Relaxed structures from a DFT study of these cases:
- bis(cyclopentadienyl)nickel adsorbed on methylated amorphous SiO2 (a model of SiOCH), with 2.8 Si-CH3 and 1.4 OH per nm²
- the reaction O-H* + NiCp2 → O-Ni(C5H5)* + CpH (NiCp2 = bis(cyclopentadienyl)nickel) on methylated amorphous SiO2 (a model of SiOCH), with 2.8 Si-CH3 and 1.4 OH per nm²

They can include metastable forms and reference structures, such as a clean host or a free molecule. Learned potentials proposed many of the starting structures, and made any amorphous part.

A slab (C14H30NiO56Si29, net moment 2 μB), relaxed in r2SCAN+rVV10 with the first 34 atoms held:
130
Lattice="12.0481 0 0 -0.1842 12.0409 0 0 0 32.5" pbc="T T F"
H 6.495 8.504 6
H 1.397 2.37 6.221
H 5.891 4.253 6.189
H 11.44 11.547 6.236
O 0.269 11.59 6.618
O 0.771 2.226 6.933
O 8.161 3.645 7.092
H 10.634 4.226 7.212
Si 6.606 3.958 7.436
Si 6.571 8.685 7.449
Si 0.771 0.764 7.654
O 7.192 10.182 7.744
H 2.94 4.14 7.884
Si 9.444 3.98 8.027
O 5.941 2.668 8.148
O 7.549 7.546 8.092
O 5.076 8.57 8.086
O 2.237 0.405 8.21
O 6.488 5.182 8.481
O 9.145 0.083 8.704
O 11.695 0.874 8.784
O 9.067 5.368 8.81
O 3.884 10.753 8.875
O 9.703 2.679 8.951
Si 7.654 6.183 8.968
Si 7.948 10.878 9
Si 3.326 0.06 9.346
Si 10.2 1.178 9.301
Si 4.285 9.267 9.312
O 8.806 9.659 9.647
O 2.968 8.441 9.835
O 6.863 11.426 10.101
O 5.329 9.28 10.562
O 2.308 11.819 10.685
Si 3.018 4.297 9.329
O 3.014 5.892 9.466
O 4.473 1.164 9.661
Si 5.368 2.513 9.672
O 4.386 3.746 9.99
O 1.804 3.596 10.145
O 7.309 6.457 10.519
Si 2.846 7.022 10.577
O 6.531 2.62 10.82
O 10.326 1.091 10.903
Si 9.197 9.481 11.214
O 1.401 6.791 11.28
O 11.724 3.27 11.526
O 10.673 10.029 11.486
O 4.129 7.033 11.584
Si 1.295 3.315 11.659
O 9.017 7.967 11.72
Si 7.091 11.47 11.714
Si 10.465 2.343 11.92
O 9.035 3.162 11.862
Si 4.965 8.4 11.917
Si 7.581 2.407 12.043
Si 7.674 7.089 11.952
Si 2 0.294 12.131
O 7.945 0.843 12.061
O 8.163 10.343 12.098
O 1.959 1.928 12.209
O 0.312 11.827 12.327
O 6.404 7.957 12.514
O 1.686 4.574 12.635
Si 1.155 6.119 12.743
O 5.855 11.285 12.74
Si 11.428 10.609 12.789
O 3.98 9.25 12.872
O 8.007 5.973 13.047
O 0.258 9.351 13.301
O 2.729 11.614 13.259
O 10.76 1.838 13.409
O 11.698 6.126 13.353
O 7.09 2.741 13.553
O 1.933 7.171 13.727
H 9.214 3.887 13.754
O 10.402 11.249 13.886
Si 3.349 10.282 13.957
Si 1.135 8.47 14.341
Si 5.959 11.242 14.405
Si 10.36 0.719 14.505
H 7.099 9.112 14.524
O 9.176 4.285 14.633
Si 8.509 5.776 14.585
H 8.262 10.408 14.787
O 8.807 1.004 14.853
Si 7.408 1.85 14.925
Si 11.314 6.459 14.94
O 2.261 9.493 14.881
O 4.522 10.724 14.949
O 6.258 0.708 14.956
O 9.725 6.806 14.976
C 7.249 10.08 15.003
H 6.234 5.499 15.445
O 0.078 7.831 15.39
H 11.509 4.121 15.682
C 7.116 6.066 15.746
H 6.854 7.127 15.733
O 11.338 0.979 15.757
C 11.853 5.09 16.042
H 0.897 5.073 16.098
H 10.052 9.556 16.109
H 7.135 9.949 16.082
H 11.462 0.273 16.404
C 7.265 2.766 16.507
H 6.357 3.368 16.543
H 8.126 3.396 16.708
H 7.368 5.797 16.773
H 0.497 9.93 17.046
C 10.32 10.157 16.965
H 11.475 5.226 17.058
H 7.192 2.013 17.296
C 11.643 10.356 17.458
H 8.353 10.902 17.727
C 9.426 10.856 17.826
H 9.616 6.744 17.876
C 11.559 11.169 18.624
H 0.1 6.979 18.757
C 9.927 7.205 18.802
Ni 10.448 9.303 18.912
C 10.191 11.474 18.852
H 0.342 11.48 19.239
C 11.264 7.334 19.264
H 9.984 0.024 19.665
H 8.001 7.943 19.659
C 9.073 7.85 19.738
C 11.238 8.061 20.485
C 9.884 8.38 20.779
H 0.049 8.336 21.078
H 9.534 8.938 21.634

A slab (C14H30NiO56Si29, net moment 2 μB), relaxed in r2SCAN+rVV10 with the first 34 atoms held:
130
Lattice="12.0481 0 0 -0.1842 12.0409 0 0 0 32.5" pbc="T T F"
H 6.495 8.504 6
H 1.397 2.37 6.221
H 5.891 4.253 6.189
H 11.44 11.547 6.236
O 0.269 11.59 6.618
O 0.771 2.226 6.933
O 8.161 3.645 7.092
H 10.634 4.226 7.212
Si 6.606 3.958 7.436
Si 6.571 8.685 7.449
Si 0.771 0.764 7.654
O 7.192 10.182 7.744
H 2.94 4.14 7.884
Si 9.444 3.98 8.027
O 5.941 2.668 8.148
O 7.549 7.546 8.092
O 5.076 8.57 8.086
O 2.237 0.405 8.21
O 6.488 5.182 8.481
O 9.145 0.083 8.704
O 11.695 0.874 8.784
O 9.067 5.368 8.81
O 3.884 10.753 8.875
O 9.703 2.679 8.951
Si 7.654 6.183 8.968
Si 7.948 10.878 9
Si 3.326 0.06 9.346
Si 10.2 1.178 9.301
Si 4.285 9.267 9.312
O 8.806 9.659 9.647
O 2.968 8.441 9.835
O 6.863 11.426 10.101
O 5.329 9.28 10.562
O 2.308 11.819 10.685
Si 3.01 4.297 9.334
O 3.005 5.892 9.474
O 4.474 1.164 9.664
Si 5.367 2.516 9.671
O 4.38 3.744 9.99
O 1.798 3.598 10.158
O 7.303 6.47 10.514
Si 2.849 7.025 10.585
O 6.54 2.635 10.809
O 10.322 1.081 10.904
Si 9.206 9.479 11.21
O 1.412 6.8 11.303
O 10.691 10.018 11.459
O 11.73 3.244 11.563
O 4.138 7.033 11.584
Si 1.301 3.318 11.678
O 9.015 7.969 11.723
Si 7.096 11.464 11.713
Si 10.473 2.312 11.945
O 9.049 3.143 11.892
Si 4.965 8.405 11.919
Si 7.577 2.414 12.04
Si 7.668 7.094 11.952
Si 2.009 0.3 12.129
O 7.924 0.848 12.061
O 8.193 10.361 12.096
O 1.979 1.932 12.22
O 0.316 11.841 12.324
O 6.407 7.975 12.519
O 1.683 4.579 12.65
O 5.867 11.25 12.739
Si 1.157 6.125 12.765
Si 11.453 10.592 12.757
O 3.963 9.252 12.862
O 7.982 5.958 13.029
O 0.32 9.356 13.24
O 2.733 11.626 13.267
O 10.773 1.776 13.429
O 11.691 6.146 13.351
O 7.063 2.757 13.541
H 9.223 3.902 13.728
O 1.933 7.167 13.761
O 10.428 11.2 13.877
Si 3.35 10.284 13.954
Si 1.137 8.483 14.339
Si 5.966 11.237 14.404
Si 10.306 0.651 14.497
O 9.167 4.282 14.615
Si 8.488 5.77 14.569
H 7.038 9.101 14.735
H 8.272 10.353 14.722
O 8.763 0.981 14.802
O 6.219 0.723 14.915
Si 7.381 1.853 14.901
Si 11.28 6.51 14.927
O 9.685 6.826 14.934
O 2.257 9.513 14.887
O 4.53 10.709 14.944
C 7.266 10.119 15.058
H 1.763 1.425 15.241
H 4.177 2.559 15.222
H 6.225 5.424 15.432
O 0.028 7.898 15.357
C 7.086 6.025 15.728
H 6.784 7.074 15.708
H 11.414 4.211 15.781
O 11.092 0.799 15.904
H 11.894 0.294 16.048
C 2.136 2.107 15.991
C 3.416 2.723 15.97
H 0.866 5.106 16.055
C 11.823 5.18 16.063
H 7.242 10.143 16.15
C 7.278 2.741 16.5
H 6.377 3.348 16.567
H 8.15 3.361 16.692
H 7.351 5.777 16.757
C 3.519 3.552 17.119
H 11.524 5.398 17.091
C 1.45 2.547 17.157
H 3.039 10.699 17.165
H 7.212 1.976 17.278
H 5.391 11.979 17.313
H 0.451 2.266 17.449
H 4.372 4.149 17.405
Ni 3.214 1.494 17.779
C 2.307 3.441 17.853
C 3.329 11.397 17.934
C 4.765 0.026 18.018
H 2.08 3.942 18.782
C 2.533 11.823 19.031
C 4.741 0.862 19.168
H 1.52 11.512 19.238
H 5.536 1.514 19.497
C 3.474 0.713 19.792
H 3.135 1.236 20.673

A slab (C14H30NiO56Si29, net moment 2 μB), relaxed in r2SCAN+rVV10 with the first 34 atoms held:
130
Lattice="12.0481 0 0 -0.1842 12.0409 0 0 0 32.5" pbc="T T F"
H 6.495 8.504 6
H 1.397 2.37 6.221
H 5.891 4.253 6.189
H 11.44 11.547 6.236
O 0.269 11.59 6.618
O 0.771 2.226 6.933
O 8.161 3.645 7.092
H 10.634 4.226 7.212
Si 6.606 3.958 7.436
Si 6.571 8.685 7.449
Si 0.771 0.764 7.654
O 7.192 10.182 7.744
H 2.94 4.14 7.884
Si 9.444 3.98 8.027
O 5.941 2.668 8.148
O 7.549 7.546 8.092
O 5.076 8.57 8.086
O 2.237 0.405 8.21
O 6.488 5.182 8.481
O 9.145 0.083 8.704
O 11.695 0.874 8.784
O 9.067 5.368 8.81
O 3.884 10.753 8.875
O 9.703 2.679 8.951
Si 7.654 6.183 8.968
Si 7.948 10.878 9
Si 3.326 0.06 9.346
Si 10.2 1.178 9.301
Si 4.285 9.267 9.312
O 8.806 9.659 9.647
O 2.968 8.441 9.835
O 6.863 11.426 10.101
O 5.329 9.28 10.562
O 2.308 11.819 10.685
Si 3.018 4.298 9.33
O 3.013 5.893 9.469
O 4.473 1.164 9.661
Si 5.369 2.513 9.672
O 4.387 3.746 9.99
O 1.805 3.596 10.146
O 7.308 6.458 10.518
Si 2.846 7.023 10.579
O 6.532 2.62 10.822
O 10.327 1.091 10.903
Si 9.198 9.48 11.213
O 1.401 6.793 11.284
O 11.725 3.271 11.527
O 10.675 10.026 11.48
O 4.128 7.034 11.587
Si 1.296 3.316 11.66
O 9.017 7.966 11.72
Si 7.092 11.469 11.714
Si 10.467 2.342 11.921
O 9.037 3.16 11.865
Si 4.965 8.401 11.918
Si 7.583 2.406 12.044
Si 7.673 7.089 11.952
Si 2.001 0.296 12.13
O 7.947 0.842 12.059
O 8.165 10.343 12.098
O 1.96 1.929 12.209
O 0.312 11.829 12.323
O 6.404 7.959 12.513
O 1.687 4.575 12.637
Si 1.156 6.119 12.747
O 5.858 11.286 12.742
Si 11.431 10.607 12.783
O 3.98 9.253 12.873
O 8.003 5.972 13.046
O 0.266 9.352 13.291
O 2.729 11.616 13.259
O 10.766 1.835 13.409
O 11.698 6.124 13.359
O 7.093 2.737 13.555
O 1.933 7.171 13.732
H 9.216 3.89 13.751
O 10.402 11.244 13.878
Si 3.349 10.285 13.957
Si 1.136 8.475 14.34
Si 5.962 11.24 14.406
Si 10.365 0.713 14.501
H 7.085 9.103 14.528
O 9.177 4.287 14.631
Si 8.507 5.777 14.584
H 8.261 10.391 14.77
O 8.814 1 14.853
Si 7.415 1.846 14.926
Si 11.31 6.468 14.941
O 2.261 9.497 14.881
O 6.266 0.704 14.961
O 9.72 6.811 14.971
C 7.248 10.072 15.001
O 4.522 10.727 14.95
H 6.229 5.506 15.438
O 0.072 7.843 15.385
H 11.475 4.143 15.735
C 7.114 6.063 15.747
H 6.861 7.126 15.747
O 11.35 0.96 15.752
H 0.888 5.078 16.102
C 11.844 5.114 16.064
H 10.053 9.628 16.095
H 7.147 9.945 16.081
H 11.434 0.259 16.41
C 7.277 2.763 16.509
H 6.372 3.369 16.546
H 8.141 3.39 16.709
H 7.362 5.78 16.771
C 10.297 10.197 16.978
H 11.486 5.287 17.082
H 0.432 9.786 17.232
H 7.201 2.012 17.299
C 11.586 10.281 17.581
H 8.343 11.1 17.586
H 9.49 6.774 17.748
C 9.395 10.96 17.774
C 9.634 7.231 18.716
C 11.473 11.085 18.749
Ni 10.188 9.316 18.917
C 10.122 11.503 18.868
H 11.815 6.936 19.096
H 7.605 8.03 19.19
C 10.863 7.326 19.422
H 0.225 11.32 19.434
C 8.639 7.906 19.472
H 9.899 0.077 19.655
C 10.628 8.061 20.616
C 9.252 8.42 20.647
H 11.366 8.313 21.361
H 8.763 8.992 21.42

A slab (C14H30NiO56Si29, net moment 2 μB), relaxed in r2SCAN+rVV10 with the first 34 atoms held:
130
Lattice="12.0481 0 0 -0.1842 12.0409 0 0 0 32.5" pbc="T T F"
H 6.495 8.504 6
H 1.397 2.37 6.221
H 5.891 4.253 6.189
H 11.44 11.547 6.236
O 0.269 11.59 6.618
O 0.771 2.226 6.933
O 8.161 3.645 7.092
H 10.634 4.226 7.212
Si 6.606 3.958 7.436
Si 6.571 8.685 7.449
Si 0.771 0.764 7.654
O 7.192 10.182 7.744
H 2.94 4.14 7.884
Si 9.444 3.98 8.027
O 5.941 2.668 8.148
O 7.549 7.546 8.092
O 5.076 8.57 8.086
O 2.237 0.405 8.21
O 6.488 5.182 8.481
O 9.145 0.083 8.704
O 11.695 0.874 8.784
O 9.067 5.368 8.81
O 3.884 10.753 8.875
O 9.703 2.679 8.951
Si 7.654 6.183 8.968
Si 7.948 10.878 9
Si 3.326 0.06 9.346
Si 10.2 1.178 9.301
Si 4.285 9.267 9.312
O 8.806 9.659 9.647
O 2.968 8.441 9.835
O 6.863 11.426 10.101
O 5.329 9.28 10.562
O 2.308 11.819 10.685
Si 3.011 4.297 9.332
O 3.001 5.892 9.472
O 4.473 1.165 9.665
Si 5.367 2.518 9.67
O 4.382 3.747 9.989
O 1.802 3.592 10.155
O 7.302 6.471 10.512
Si 2.846 7.024 10.584
O 6.54 2.641 10.806
O 10.325 1.083 10.904
Si 9.201 9.485 11.214
O 1.408 6.792 11.302
O 10.677 10.035 11.484
O 11.732 3.248 11.555
O 4.137 7.031 11.581
Si 1.303 3.312 11.673
O 9.017 7.971 11.721
Si 7.091 11.47 11.714
Si 10.474 2.317 11.941
O 9.05 3.147 11.891
Si 7.671 7.095 11.949
Si 4.969 8.399 11.916
O 7.929 0.853 12.044
Si 7.577 2.417 12.037
Si 2.009 0.295 12.131
O 8.178 10.358 12.1
O 1.978 1.928 12.224
O 0.318 11.839 12.328
O 6.409 7.971 12.518
O 1.687 4.57 12.649
Si 1.157 6.115 12.764
Si 11.449 10.603 12.782
O 5.867 11.273 12.752
O 3.977 9.249 12.862
O 7.987 5.957 13.023
O 0.309 9.354 13.251
O 2.74 11.616 13.26
O 10.781 1.788 13.425
O 11.697 6.124 13.367
O 7.057 2.756 13.536
H 9.226 3.906 13.706
O 1.934 7.159 13.754
O 10.452 11.224 13.918
Si 3.356 10.276 13.953
Si 1.139 8.475 14.335
Si 5.965 11.249 14.418
Si 10.302 0.683 14.512
O 9.192 4.29 14.593
Si 8.496 5.769 14.561
H 7.034 9.109 14.741
H 8.27 10.358 14.715
O 8.739 0.965 14.76
O 6.205 0.731 14.946
Si 7.373 1.855 14.898
Si 11.278 6.507 14.935
O 9.686 6.832 14.93
O 2.268 9.493 14.875
O 4.529 10.71 14.95
H 3.488 1.138 15.131
C 7.267 10.126 15.061
H 6.242 5.399 15.44
O 0.038 7.887 15.361
H 1.16 2.438 15.502
C 7.095 6.016 15.722
H 6.78 7.061 15.686
O 11.01 0.912 15.939
H 11.347 4.232 15.88
C 3.183 1.652 16.027
H 11.935 0.705 16.116
H 0.833 5.098 16.103
C 11.793 5.198 16.114
C 1.948 2.323 16.232
H 7.254 10.152 16.153
C 7.331 2.752 16.496
H 6.414 3.329 16.619
H 8.193 3.397 16.631
H 0.325 10.598 16.557
H 7.367 5.788 16.753
H 11.503 5.481 17.129
C 3.951 1.777 17.213
H 7.348 1.988 17.278
H 2.846 10.033 17.294
H 4.924 1.344 17.375
C 1.953 2.865 17.548
C 0.81 10.927 17.464
Ni 2.135 0.711 17.706
C 2.133 10.6 17.87
H 1.15 3.418 18.007
C 3.194 2.531 18.151
H 11.446 0.074 18.48
C 0.212 11.707 18.496
C 2.35 11.175 19.148
H 3.496 2.781 19.157
C 1.166 11.859 19.534
H 3.266 11.127 19.715
H 1.21 0.379 20.445

A slab (C14H30NiO56Si29, net moment 2 μB), relaxed in r2SCAN+rVV10 with the first 34 atoms held:
130
Lattice="12.0481 0 0 -0.1842 12.0409 0 0 0 32.5" pbc="T T F"
H 6.495 8.504 6
H 1.397 2.37 6.221
H 5.891 4.253 6.189
H 11.44 11.547 6.236
O 0.269 11.59 6.618
O 0.771 2.226 6.933
O 8.161 3.645 7.092
H 10.634 4.226 7.212
Si 6.606 3.958 7.436
Si 6.571 8.685 7.449
Si 0.771 0.764 7.654
O 7.192 10.182 7.744
H 2.94 4.14 7.884
Si 9.444 3.98 8.027
O 5.941 2.668 8.148
O 7.549 7.546 8.092
O 5.076 8.57 8.086
O 2.237 0.405 8.21
O 6.488 5.182 8.481
O 9.145 0.083 8.704
O 11.695 0.874 8.784
O 9.067 5.368 8.81
O 3.884 10.753 8.875
O 9.703 2.679 8.951
Si 7.654 6.183 8.968
Si 7.948 10.878 9
Si 3.326 0.06 9.346
Si 10.2 1.178 9.301
Si 4.285 9.267 9.312
O 8.806 9.659 9.647
O 2.968 8.441 9.835
O 6.863 11.426 10.101
O 5.329 9.28 10.562
O 2.308 11.819 10.685
Si 3.011 4.297 9.332
O 3.007 5.892 9.469
O 4.474 1.164 9.664
Si 5.367 2.517 9.67
O 4.38 3.744 9.99
O 1.798 3.597 10.153
O 7.303 6.472 10.512
Si 2.848 7.023 10.581
O 6.541 2.64 10.804
O 10.322 1.082 10.905
Si 9.202 9.484 11.214
O 1.408 6.792 11.293
O 10.677 10.039 11.481
O 11.729 3.244 11.556
O 4.137 7.03 11.581
Si 1.3 3.313 11.671
O 9.017 7.971 11.722
Si 7.09 11.466 11.714
Si 10.472 2.314 11.946
O 9.047 3.144 11.896
Si 7.67 7.095 11.95
Si 4.968 8.4 11.915
O 7.923 0.85 12.049
Si 7.573 2.415 12.037
Si 2.011 0.298 12.132
O 8.18 10.357 12.1
O 1.978 1.931 12.221
O 0.319 11.841 12.331
O 6.408 7.972 12.518
O 1.68 4.572 12.647
O 5.866 11.26 12.748
Si 1.151 6.118 12.754
Si 11.447 10.607 12.78
O 3.969 9.251 12.856
O 7.984 5.956 13.023
O 0.305 9.356 13.249
O 11.687 6.135 13.346
O 2.741 11.624 13.265
O 10.779 1.787 13.431
O 7.046 2.755 13.533
H 9.216 3.901 13.719
O 1.928 7.159 13.748
Si 3.354 10.278 13.95
O 10.446 11.226 13.915
Si 1.135 8.475 14.329
Si 5.967 11.237 14.414
Si 10.296 0.681 14.518
O 9.17 4.283 14.605
Si 8.487 5.769 14.563
H 7.049 9.104 14.736
H 8.276 10.362 14.722
O 8.735 0.976 14.766
O 6.201 0.721 14.935
Si 7.361 1.854 14.896
Si 11.275 6.506 14.92
O 9.683 6.826 14.929
O 2.264 9.493 14.868
O 4.531 10.697 14.948
C 7.273 10.122 15.06
H 1.302 2.094 15.313
H 6.23 5.413 15.439
O 0.034 7.884 15.353
H 3.818 1.147 15.456
C 7.087 6.026 15.722
H 6.777 7.073 15.686
H 11.375 4.213 15.802
O 11 0.895 15.949
H 11.914 0.65 16.137
H 0.846 5.09 16.058
C 11.805 5.178 16.068
C 3.278 1.643 16.246
C 1.942 2.118 16.183
H 7.253 10.145 16.153
C 7.279 2.749 16.492
H 6.354 3.318 16.589
H 0.318 10.496 16.554
H 8.13 3.404 16.653
H 7.355 5.797 16.753
H 11.509 5.423 17.091
H 7.279 1.985 17.273
H 2.867 9.99 17.252
C 1.616 2.691 17.447
C 3.781 1.924 17.543
C 0.8 10.804 17.469
H 0.666 3.121 17.72
Ni 2.067 0.61 17.764
H 4.76 1.659 17.91
C 2.139 10.511 17.852
C 2.757 2.577 18.283
C 0.184 11.521 18.534
H 11.222 11.899 18.538
C 2.346 11.047 19.15
H 2.824 2.902 19.31
C 1.141 11.67 19.57
H 3.269 11.01 19.708
H 1.173 0.153 20.501

A slab (C14H30NiO56Si29, net moment 2 μB), relaxed in r2SCAN+rVV10 with the first 34 atoms held:
130
Lattice="12.0481 0 0 -0.1842 12.0409 0 0 0 32.5" pbc="T T F"
H 6.495 8.504 6
H 1.397 2.37 6.221
H 5.891 4.253 6.189
H 11.44 11.547 6.236
O 0.269 11.59 6.618
O 0.771 2.226 6.933
O 8.161 3.645 7.092
H 10.634 4.226 7.212
Si 6.606 3.958 7.436
Si 6.571 8.685 7.449
Si 0.771 0.764 7.654
O 7.192 10.182 7.744
H 2.94 4.14 7.884
Si 9.444 3.98 8.027
O 5.941 2.668 8.148
O 7.549 7.546 8.092
O 5.076 8.57 8.086
O 2.237 0.405 8.21
O 6.488 5.182 8.481
O 9.145 0.083 8.704
O 11.695 0.874 8.784
O 9.067 5.368 8.81
O 3.884 10.753 8.875
O 9.703 2.679 8.951
Si 7.654 6.183 8.968
Si 7.948 10.878 9
Si 3.326 0.06 9.346
Si 10.2 1.178 9.301
Si 4.285 9.267 9.312
O 8.806 9.659 9.647
O 2.968 8.441 9.835
O 6.863 11.426 10.101
O 5.329 9.28 10.562
O 2.308 11.819 10.685
Si 3.011 4.297 9.332
O 3.005 5.892 9.469
O 4.474 1.164 9.665
Si 5.367 2.517 9.67
O 4.38 3.745 9.99
O 1.799 3.595 10.153
O 7.303 6.472 10.513
Si 2.848 7.023 10.581
O 6.541 2.641 10.804
O 10.323 1.083 10.905
Si 9.202 9.484 11.214
O 1.409 6.792 11.295
O 10.678 10.038 11.481
O 11.73 3.244 11.557
O 4.138 7.03 11.58
Si 1.3 3.312 11.671
O 9.018 7.971 11.722
Si 7.091 11.467 11.714
Si 10.472 2.314 11.945
O 9.048 3.144 11.897
Si 7.671 7.095 11.95
Si 4.968 8.4 11.915
O 7.924 0.85 12.047
Si 7.574 2.415 12.038
Si 2.012 0.297 12.132
O 8.18 10.358 12.099
O 1.978 1.93 12.222
O 0.32 11.839 12.331
O 6.408 7.972 12.518
O 1.683 4.571 12.647
O 5.867 11.263 12.75
Si 1.154 6.117 12.756
Si 11.448 10.604 12.78
O 3.97 9.25 12.857
O 7.985 5.957 13.023
O 0.306 9.353 13.249
O 2.742 11.622 13.264
O 10.781 1.785 13.43
O 11.69 6.131 13.35
O 7.047 2.754 13.535
H 9.22 3.901 13.711
O 1.931 7.158 13.75
O 10.447 11.223 13.915
Si 3.355 10.276 13.951
Si 1.136 8.473 14.331
Si 5.967 11.239 14.416
Si 10.297 0.679 14.515
O 9.178 4.283 14.599
Si 8.491 5.766 14.562
H 7.045 9.105 14.739
H 8.275 10.36 14.714
O 8.735 0.971 14.762
O 6.202 0.723 14.94
Si 7.364 1.854 14.897
Si 11.278 6.503 14.924
O 9.686 6.824 14.93
O 2.264 9.493 14.87
O 4.532 10.698 14.949
C 7.273 10.123 15.06
H 3.731 1.121 15.38
H 1.258 2.188 15.385
H 6.235 5.404 15.438
O 0.036 7.882 15.356
C 7.09 6.018 15.722
H 6.778 7.064 15.689
H 11.379 4.21 15.81
O 11 0.897 15.947
H 11.916 0.66 16.134
H 0.847 5.092 16.069
C 11.806 5.176 16.076
C 3.259 1.629 16.204
C 1.945 2.169 16.219
H 7.26 10.149 16.152
C 7.298 2.748 16.494
H 0.306 10.534 16.549
H 6.373 3.314 16.603
H 8.15 3.405 16.643
H 7.36 5.787 16.753
H 11.506 5.423 17.097
H 7.31 1.984 17.276
H 2.839 9.99 17.271
C 3.841 1.864 17.476
C 1.714 2.737 17.505
C 0.784 10.838 17.468
Ni 2.081 0.628 17.767
H 4.824 1.544 17.786
H 0.803 3.209 17.835
C 2.115 10.525 17.863
C 2.891 2.552 18.279
C 0.171 11.571 18.524
H 11.215 11.964 18.518
C 2.321 11.064 19.159
H 3.026 2.857 19.305
C 1.123 11.71 19.567
H 3.239 11.015 19.725
H 1.157 0.201 20.494

A slab (C9H24NiO56Si29, net moment 2 μB), relaxed in r2SCAN+rVV10 with the first 34 atoms held:
119
Lattice="12.0481 0 0 -0.1842 12.0409 0 0 0 32.5" pbc="T T F"
H 6.495 8.504 6
H 1.397 2.37 6.221
H 5.891 4.253 6.189
H 11.44 11.547 6.236
O 0.269 11.59 6.618
O 0.771 2.226 6.933
O 8.161 3.645 7.092
H 10.634 4.226 7.212
Si 6.606 3.958 7.436
Si 6.571 8.685 7.449
Si 0.771 0.764 7.654
O 7.192 10.182 7.744
H 2.94 4.14 7.884
Si 9.444 3.98 8.027
O 5.941 2.668 8.148
O 7.549 7.546 8.092
O 5.076 8.57 8.086
O 2.237 0.405 8.21
O 6.488 5.182 8.481
O 9.145 0.083 8.704
O 11.695 0.874 8.784
O 9.067 5.368 8.81
O 3.884 10.753 8.875
O 9.703 2.679 8.951
Si 7.654 6.183 8.968
Si 7.948 10.878 9
Si 3.326 0.06 9.346
Si 10.2 1.178 9.301
Si 4.285 9.267 9.312
O 8.806 9.659 9.647
O 2.968 8.441 9.835
O 6.863 11.426 10.101
O 5.329 9.28 10.562
O 2.308 11.819 10.685
Si 3.016 4.297 9.33
O 3.014 5.892 9.467
O 4.474 1.163 9.662
Si 5.368 2.514 9.671
O 4.385 3.745 9.99
O 1.803 3.598 10.149
O 7.307 6.462 10.517
Si 2.849 7.023 10.578
O 6.538 2.63 10.811
O 10.324 1.087 10.904
Si 9.204 9.482 11.211
O 1.405 6.792 11.284
O 11.727 3.259 11.538
O 10.685 10.023 11.467
O 4.133 7.032 11.583
Si 1.298 3.312 11.664
O 9.02 7.968 11.719
Si 7.095 11.466 11.714
Si 10.471 2.328 11.935
O 9.044 3.153 11.878
Si 4.967 8.401 11.917
Si 7.581 2.412 12.038
Si 7.675 7.094 11.951
Si 2.005 0.294 12.132
O 7.933 0.846 12.059
O 8.176 10.348 12.096
O 1.969 1.928 12.212
O 0.316 11.829 12.328
O 6.407 7.964 12.517
O 1.686 4.574 12.64
Si 1.157 6.119 12.746
O 5.865 11.267 12.745
Si 11.427 10.608 12.777
O 3.975 9.248 12.87
O 8.006 5.971 13.04
O 0.266 9.355 13.286
O 2.737 11.616 13.26
O 10.774 1.819 13.421
O 11.697 6.125 13.353
O 7.072 2.755 13.541
H 9.218 3.887 13.749
O 1.929 7.171 13.734
O 10.383 11.237 13.857
Si 3.352 10.281 13.957
Si 1.133 8.478 14.335
Si 5.963 11.245 14.409
Si 10.344 0.698 14.514
O 9.179 4.288 14.628
Si 8.507 5.777 14.577
H 7.097 9.119 14.633
O 8.78 1.004 14.817
H 8.279 10.415 14.777
O 6.231 0.721 14.941
Si 7.39 1.855 14.905
Si 11.308 6.47 14.933
O 2.26 9.497 14.882
O 9.718 6.813 14.968
C 7.268 10.115 15.043
O 4.53 10.71 14.951
H 6.24 5.467 15.443
O 0.067 7.847 15.382
C 7.108 6.059 15.733
H 6.821 7.112 15.699
O 11.232 0.829 15.831
H 11.447 4.154 15.762
H 0.89 5.064 16.067
C 11.847 5.122 16.061
H 7.182 10.057 16.131
C 7.258 2.764 16.494
H 6.345 3.357 16.544
H 10.047 9.144 16.642
H 8.115 3.403 16.688
H 7.368 5.818 16.765
H 11.524 5.329 17.085
Ni 11.073 11.757 17.213
H 7.2 2.008 17.281
H 0.531 9.352 17.492
C 10.387 9.758 17.464
C 11.733 9.874 17.91
H 8.532 10.814 18.125
C 9.59 10.64 18.245
C 11.768 10.83 18.963
C 10.443 11.305 19.17
H 0.601 11.155 19.495
H 10.326 0.017 19.882
